First-principles data

When C15 PuCo2 is calculated with r²SCAN, the density is 13.2 g/cm³. In experiments on it, the density is 13.35 g/cm³ (Cu2Mg type, X-ray).

We ran r2SCAN+rVV10 on BiAsSe3 (P21/m) (remark: elastically unstable) and found that its density is 5.61 g/cm³.

We ran r²SCAN on Sr2GaAl7 (P-4m2, tetragonal) and found that its density is 3.26 g/cm³.

When AuScS2 (R3m, rhombohedral) is calculated with r²SCAN, the density is 6.18 g/cm³.

We ran r2SCAN+rVV10 on BiGaSe3 (Ama2, orthorhombic) (remark: elastically unstable) and found that its density is 5.92 g/cm³.

We ran r²SCAN on ThNi2Ge2 (I4/mmm) and found that its density is 9.81 g/cm³.

When Ba2Rh3PtSn4 (P-4m2) is calculated with r²SCAN, the density is 8.80 g/cm³.

When Ca2LaMn2O7 (Cmcm) is calculated with r2SCAN+U, the density is 5.14 g/cm³.

When Ba8SbP4 (F-43m, cubic) is calculated with r2SCAN+rVV10 (remark: elastically unstable), the density is 3.61 g/cm³.

When Fe3AuAl4 (P4/mmm, tetragonal) is calculated with r²SCAN, the density is 7.47 g/cm³.

When Y(NH3)(BH4)3 (Cmc2_1, orthorhombic) is calculated with r2SCAN+rVV10, the density is 1.45 g/cm³.

When KCuUS3 (Cmcm, orthorhombic) is calculated with r²SCAN, the density is 5.04 g/cm³.

When Sr2IrNbO6 (C2/m, monoclinic) is calculated with r²SCAN, the density is 7.32 g/cm³.

When m = 4 monophosphate tungsten bronze W2O4(PO4) is calculated with r2SCAN+U, the density is 5.73 g/cm³.

We ran r²SCAN on CdAu2F12 (C2/c, monoclinic) and found that its density is 5.57 g/cm³.

When Fe2(C2O4)(HPO4)2·4H2O (P2_1/c, monoclinic) is calculated with r2SCAN+U+rVV10, the density is 2.57 g/cm³.

We ran r²SCAN on Ba9Mg4N (I4/m, tetragonal) and found that its density is 3.51 g/cm³.

We ran r2SCAN+rVV10 on C40H26K2O8 (C2/c, monoclinic) and found that its density is 1.68 g/cm³.

We ran r²SCAN on Ca4InGa (C2/c) and found that its density is 3.00 g/cm³.

When Sr3W2N6 (I4/mmm, tetragonal) is calculated with r²SCAN, the density is 7.27 g/cm³.

When La3Ir (Pnma) is calculated with r²SCAN (remark: elastically unstable), the density is 7.94 g/cm³.

When LaIrPdSn2 (P2_1/m, monoclinic) is calculated with r²SCAN, the density is 9.99 g/cm³.

We ran r²SCAN on Sc5TiPt6 (Immm) and found that its density is 11.4 g/cm³.

When Zn(VO)2(PO4)2 (Fdd2) is calculated with r2SCAN+U, the density is 4.10 g/cm³.